Computed values

DFT (r2SCAN) run on quartz-type germanium(IV) oxide, fluorine hopping between interstitial positions, path: the lowest for long-range travel along one line, charge -1 (remark: a rival form or path lies close; not checked against measurements) finished: lowest principal value of the saddle's elastic dipole less the ground state's orientation average (positive if it expands the crystal) = -3.8 eV, middle principal value of the saddle's elastic dipole less the ground state's orientation average (positive if it expands the crystal) = -3.4 eV, highest principal value of the saddle's elastic dipole less the ground state's orientation average (positive if it expands the crystal) = 0.3 eV
DD-r2SCAN run on baddeleyite (zirconium(IV) oxide), lead dopant on a zirconium site, most stable configuration of each charge state (remark: the supercell may bias an open shell's anisotropy; not checked against measurements) finished: lowest principal value of the elastic dipole (positive if it expands the crystal) (charge +1, Fermi level at the valence band top) = 2.5 eV, middle principal value of the elastic dipole (positive if it expands the crystal) (charge +1, Fermi level at the valence band top) = 6.6 eV, highest principal value of the elastic dipole (positive if it expands the crystal) (charge +1, Fermi level at the valence band top) = 10.3 eV
r2SCAN+rVV10 run on dehydrated amorphous SiO2 with strained, exposed Si sites and 1.4 free OH/nm², surface Si atom (bonded to 4 O, and to S of the adsorbate; 1.5 Å below the adsorbate-free surface's top heavy atom) beside intact adsorbed MeSH, areal coverage of 0.69 per square nanometer (remark: one small patch, and a learned potential made the glass; the surface is metastable, as it has a lower form) finished: shortest bond length Si-O = 1.69 Å, longest bond length Si-O = 1.73 Å, bond length Si-S (to the adsorbate) = 2.33 Å
rev-vdW-DF2 run on solid Co(C6H10O)(C5H5) (C6H10O has SMILES C=CCOCC=C), P21/c molecular crystal with 4 formula units in the primitive unit cell finished: density = 1.594 g/cm³, lattice constant along the unique axis = 7.359 Å
rev-vdW-DF2 run on adsorbed SiH3(NiPr2) on bare Mo(110), coverage 0.89 per nm², reacted: split into SiC6H16N (on Mo) and H (on Mo), 1 Si-H bond opened (remark: the same calculation in r2SCAN+rVV10 missed its lab check; other products may be lower) finished: reactive adsorption energy from the gas (negative if exothermic) = -3.39 eV
LAK + Boltzmann transport with a constant mean free path run on Y-Ga compound YGa6 (P4/nbm), structure optimized with r2SCAN (remark: not checked against measurements) finished: transverse orbital magnetoresistance Δρ/ρ (averaged over three axes, with field times mean free path at 100 T nm) = 3.7 %, transverse orbital magnetoresistance Δρ/ρ (averaged over three axes, with field times mean free path at 1000 T nm) = 100 %, longitudinal orbital magnetoresistance Δρ/ρ (averaged over three axes, with field times mean free path at 100 T nm) = 0.55 %, longitudinal orbital magnetoresistance Δρ/ρ (averaged over three axes, with field times mean free path at 1000 T nm) = 5.8 %
r2SCAN+rVV10 with HSE06 band edges run on tellurium-I, tantalum at an interstitial site (remark: an unsure finite-size correction; a lower state may be missing; a charge may not be stable; such peaks were too low in GaN; this method missed its lab check on levels) finished: emission peak if radiative (hole capture at charge +1) = 0.29 eV
PBEsol ΔSCF on r2SCAN+rVV10 geometries run on bare Ru(0001), C atom (bonded to 2 H, C and I) of intact adsorbed EtI, coverage 0.99 per nm² (remark: its lab check passed, but had no case like this; at best metastable, as a reacted form is lower) finished: core-level C 1s binding energy (from the Fermi level, calibrated to one measured line) = 283.97 eV
ωB97X-D3(BJ) run on reactant complex of the gas-phase reaction HfI4 + Si(OH)3(Si(OH)3) → Hf(Si(OH)3)I3 + SiI(OH)3, singlet; second reactant: a molecular model of an oxygen vacancy, which is an Si-Si bond; surface modeled: silica finished: entropy at 298 K and 1 bar relative to the separated reactants = -196.5 J/(mol K), Hf-O distance (shorter additional bond between the two reactants) = 2.27 Å, Hf-O Mayer bond order (shorter additional bond between the two reactants) = 0.41, Hf-O distance (longer additional bond between the two reactants) = 2.30 Å, Hf-O Mayer bond order (longer additional bond between the two reactants) = 0.37, total Hirshfeld charge on the first reactant's atoms = -0.27 e
LAK on r2SCAN geometries run on amorphous In-Ga-Zn oxide (In:Ga:Zn = 3:1:1), In atom (neighbours O at 2.06, 2.10, 2.13 and 2.17 Å; H at 1.85 Å; nearest metal Ga at 3.10 Å; 1.85 Å from the defect) at an O vacancy holding one H (charge +1; as H on metal; the missing O was bonded to 2 In and 1 Zn; nearest metals In at 1.9 Å, In at 2.2 Å, Zn at 3.0 Å, Ga at 3.2 Å and In at 3.7 Å) (remark: such values missed their lab check, which had only other elements; a learned potential made the glass; includes a lasting rearrangement of the glass) finished: quadrupole coupling C_Q of ¹¹⁵In = 128 MHz, field-gradient asymmetry η = 0.84
DFT (r2SCAN) run on H interstitial in 1:1:4 (In:Ga:Zn) amorphous In-Ga-Zn oxide, realization no. 6 of the 156-atom cell, electron chemical potential at the CBM, atomic reference ½H2 (remark: a learned potential made the glass; not checked against measurements) finished: formation energy at the most stable site (charge +1) = -1.15 eV, formation energy at the most stable site (charge -1, counting only the hydride at -1) = 0.83 eV
LAK ΔSCF on r2SCAN geometries run on amorphous Ga-Zn mixed oxide with a molar Ga-to-Zn ratio of 1:1, Ga atom (with a share of the trapped electrons; neighbours O at 1.93, 1.94 and 1.95 Å; nearest metal Zn at 2.51 Å; 1.57 Å from the defect) at an O vacancy (charge 0; the missing O was bonded to 2 Ga and 1 Zn; nearest metals Zn at 1.6 Å, Ga at 1.6 Å, Ga at 2.7 Å, Zn at 3.7 Å and Ga at 3.7 Å) (remark: not checked against measurements; a learned potential made the glass) finished: core-level Ga 2p binding-energy shift (relative to its element's mean in the defect-free film) = -0.50 eV
r2SCAN-D4//ωB97X-D3(BJ) run on ion-pair production in the gas phase (e + CFClBrI → CClBrI⁺ + F⁻ + e) (remark: not checked against measurements) finished: thermochemical threshold energy at 0 K = 8.70 eV
DFT (r2SCAN) run on Th at the Ir/TiN coincidence phase boundary with (111) planes facing each other and N-terminated TiN, one solute per 1.02 nm² of interface, lattice-matched at 16:13 surface cells with a 13.9° twist, mismatch strain of 0.8% and 0.8% taken up by TiN (remark: this method missed its lab check; an idealized interface, with no sites tried inside the TiN) finished: Rice-Wang change in the work of separation per solute atom (negative if embrittling) (solute on the Ir fracture surface) = -0.19 eV, change in the work of separation per area (solute on the Ir fracture surface) = -0.03 J/m²
RPBE ΔSCF on r2SCAN+rVV10 geometries run on bare RuAl(110), C atom (in C2H5N; bonded to 3 H and N) of reacted Ta(NMe2)5 (split into C8H24N4Ta (on Al and Ru), C2H5N (on Al and Ru) and H (on Ru)), coverage 1.00 per nm² (remark: not checked against measurements; other products may be lower) finished: core-level C 1s binding-energy shift (relative to C bonded to 3 H and N in gaseous Ta(NMe2)5, after adding the adsorbate-free surface's work function) = -0.21 eV
PBEsol + Kubo-Greenwood run on Ru-Al compound Ru2Al3 (I4/mmm), randomly located ruthenium vacancy defects (V_Ru), concentration 8% on the ruthenium sublattice, 3.0 per 100 sites overall, frozen ions, orientationally averaged (remark: not checked against measurements) finished: residual resistivity = 64.8 μΩ cm, residual resistivity per defect concentration = 22 μΩ cm per % of sites